Computed values

HSE06 run on GeSi2O6 (C2) finished: calculated smallest direct gap = 6.880 eV